Calculated properties

GeSi3 (P3m1, trigonal), under uniaxial strain of -0.5% in the [0001] direction by GGA-PBEsol → computed band gap 0.25 eV
GaBP2 (P-4m2, tetragonal), (001) biaxial strain, ε_∥ = -1.5%, ε_⊥ = 0 by rSCAN → computed band gap 0.45 eV
platinum (Fm-3m, cubic) by WC → computed band gap 0.00 eV; vs experiment: band gap 0 eV (a metal, no gap)
diamond-cubic germanium by rSCAN → computed band gap 0.34 eV
L21 InPd2Sc by vdW-DF2 → computed band gap 0.00 eV
AuCd-type IrMo by DFT-LDA → computed band gap 0.00 eV; vs experiment: band gap 0 eV (a metal, no gap)
RhPtCuAl3 (P4mm) by GGA-PBEsol → computed band gap 0.00 eV
BaAlSiH (P3m1) by GGA-PBEsol → computed band gap 0.61 eV
MoVTaP3 (P3m1, trigonal), at the lattice parameters of TaNbMoP3 by r²SCAN → computed band gap 0.00 eV
bct indium metal, (001) plane strained biaxially by +0.5% by r²SCAN → computed band gap 0.00 eV; vs experiment: unstrained In (I4/mmm): band gap 0 eV (a metal, no gap)
TiTaN (P3m1), on the lattice of TiWN by GGA-PBE → computed band gap 0.00 eV
rock-salt CaSe (Fm-3m), +2.25% uniaxial strain along [001] by HSE → computed band gap 3.06 eV; vs experiment: unstrained CaSe (NaCl structure, Fm-3m): band gap 3.85 eV (2 K, indirect, X-Gamma)